DFT results

formula	symmetry	case	theory	remark	result
ordered Al0.5Ga1.5O3	R3	-	SevenNet-0 (machine-learned potential)	-	volume per atom 10 Å^3/atom
Rb2SiBrI5	I4mm	-	PBEsol	without LO-TO splitting	highest optical phonon frequency at Γ 318 1/cm
Ni3Te2	P21/m	-	PBEsol	-	minimum first-shell distance around Ni 2.476 Å; longest Ni bond length in the first coordination shell 2.688 Å
GaAlIn6S8	Amm2	+2.4% biaxial (010) strain at constant perpendicular cell length	MACE-MPA-0 (machine-learned potential)	-	strain energy per atom 5.938 meV/atom; mean biaxial stress (tension positive) 1.393 GPa
Ru3Pt	Pm-3m	-	PBE	-	density 14.59 g/cm³; avg. NN distance rNN 2.717 Å; a-axis length 3.842 Å; mean Ru-site bond distance (CN = 12) 2.717 Å
NiGd10Sb5	I422	-	PBE+U	-	largest local magnetic moment (spin contribution) 7.230 μB
Pb2ZrTiO6	Pmm2	started as Pm	SevenNet-l3i5+D3(BJ) (machine-learned potential)	-	volume per atom 14 Å^3/atom
PbSi5C6	P3m1	-	GFN1-xTB (tight binding)	-	elastic stiffness c13 77.83 GPa; elastic stiffness c33 400.8 GPa; elastic stiffness c44 96.30 GPa